Calculated properties

cadmium chloride (CdCl2) (R-3m), isolated sheet, N = 5 layers; r²SCAN; electron affinity χ: 4.0 eV
Sc5Ge3 (P6_3/mcm), titanium dopant on a scandium site (Ti_Sc) (8-fold site), 1 out of 20; optB88-vdW (remark: doubtful: it includes the strain energy of another functional's geometry); ΔE_sub: 0.5 eV
Ni5AgTe8 (I-4m2), neutral antisite silver on the nickel sublattice (Ag_Ni) (4-fold site), 28-atom simulation cell, with respect to the elemental phases; HSE (remark: doubtful: it includes the strain energy of another functional's geometry); E_f: 0.1 eV
Ni4Co2FeMn (P4mm), silver dopant on a nickel site (Ag_Ni) (next to 4 Co, 4 Fe and 4 Ni), 1 out of 16; r2SCAN+rVV10; density of states N(E) averaged over approximately EF ± 0.4 eV: 0.702 states/eV per atom; DOS spin polarization near EF: -53.91 %; total spin magnetic moment of the cell: 49.95 μ_B; maximum atom-resolved spin moment: 3.572 μ_B
Sn3Nb2Zr3 (P6_3/mcm), cadmium dopant on a tin site (Cd_Sn), 1 out of 12; r²SCAN; ΔE_sub: 1.3 eV
GaNiTlF6 (P312), neutral thallium self-interstitial (Tl_i), 27-atom supercell; r2SCAN+rVV10; total spin magnetic moment of the cell: 5 μ_B; maximum atom-resolved spin moment: 1.658 μ_B
GaZn4Ca5 (P4/mmm); PET-OMat-S (machine-learned potential); mean atomic volume: 25 A^3/atom
ZrTiN2 (P-3m1); mBEEF (remark: doubtful: it includes the strain energy of another functional's geometry); formation energy from the elements: -1.8 eV atom⁻¹
NbMo4 (Fmmm); HSE; calculated bandgap energy: 0.0 eV
Ti6NO (P-31c); HSE; density of states N(E) averaged over approximately EF ± 0.4 eV: 0.348 states/eV per atom
Bi2Mn2Ba (I4/mmm), antimony dopant on a bismuth site (Sb_Bi), 1 out of 10; GGA-PBEsol (remark: not the ground state; doubtful: it relaxed to a cell whose proportions differ from the given one's by over 8%); density of states N(E) averaged over approximately EF ± 0.4 eV: 0.830 states/eV per atom; DOS spin polarization near EF: -39.42 %; total spin magnetic moment of the cell: 38.59 μ_B; maximum atom-resolved spin moment: 3.810 μ_B
YHOSe (P21/m), (010) surface, 9.9 Å film; HISS; electron affinity χ: 1.8 eV
Pd4BiAs3 (Imm2), (100) surface, 9.7 Å film; r²SCAN; surface energy: 0.7 J/m2
TmNaS2 (R-3m), zirconium dopant on a thulium site (Zr_Tm), x_Zr = 25%; SCAN+rVV10; density of states N(E) averaged over approximately EF ± 0.4 eV: 0.328 states/eV per atom; DOS spin polarization near EF: -88.59 %; total spin magnetic moment of the cell: 5 μ_B; maximum atom-resolved spin moment: 1.669 μ_B
MgTiIrAl (F-43m); PET-OMAD-S (machine-learned potential); mean atomic volume: 15 A^3/atom
Cr10WRe (P-1); GGA-PBEsol; mean atomic volume: 12 A^3/atom
Zn12Mn (Im-3); r²SCAN; magnetic moment per atom: 0.3 μB per atom
Se8Te3O (C2); HSE; median optical transition energy: 2.826 eV
RhGeTe (Pbca); r2SCAN+D3(BJ); mean atomic volume: 20 A^3/atom
ZrHfSrBaO6 (P2_1), scandium dopant on a barium site (Sc_Ba), 1 out of 4; LDA (remark: doubtful: it includes the strain energy of another functional's geometry); ΔE_sub: 2.1 eV
Ir3Ca5O12 (P-62m), lead dopant on a calcium site (Pb_Ca) (6-fold site), 1 out of 10; GGA-PBEsol; ΔE_sub: 3.8 eV
GaTaOCl4, bromine dopant on a chlorine site (Br_Cl) in a sheet, 1 out of 16; r²SCAN; VBM depth below vacuum: 7.2 eV
Mn5Te6 (R-3); TM; density of states N(E) averaged over approximately EF ± 0.4 eV: 0.746 states/eV per atom; DOS spin polarization near EF: -13.54 %; maximum atom-resolved spin moment: 3.506 μ_B
Co2P2O7 (C2/m), Bi substituting for Co, 1 in 6; GGA-PBEsol; ΔE_sub: -1.0 eV
Au2MgSrGe2 (11-20) (P-3m1), film thickness 4.4 Å; TM; electron work function: 4.0 eV
Sc3BC3 (P4/mmm), (110) surface, 4.7 Å film; LDA; density of states N(E) averaged over approximately EF ± 0.2 eV: 0.133 states/eV per atom
half-Heusler lithium magnesium nitride (1 1 0), film thickness 8.8 Å; sX-LDA; electron affinity χ: 2.8 eV
Zn3Pd (1 0 0) (I4/mmm), film thickness 5.7 Å; r²SCAN; density of states N(E) averaged over approximately EF ± 0.2 eV: 0.334 states/eV per atom
BiTeO4 (Cc); r²SCAN; calculated maximum bandgap in the neighbourhood of the Fermi energy: 3.065 eV; calculated energy of the lowest unoccupied state relative to the highest occupied state: 3.065 eV
Sn2Au3Ge2 (0 0 1) (C2/m), film thickness 12.5 Å; GGA-PBEsol; density of states N(E) averaged over approximately EF ± 0.2 eV: 0.456 states/eV per atom
PbBa4At4 (1 1 0) (C2/m), film thickness 9.6 Å; N12-SX (remark: doubtful: it includes the strain energy of another functional's geometry); surface energy: 0.3 J/m2
PdRh3Y4 (P4/mmm), neutral antisite rhodium on the palladium sublattice (Rh_Pd), 32-atom simulation cell, with respect to the elemental phases; r2SCAN+SOC; E_f: 0.1 eV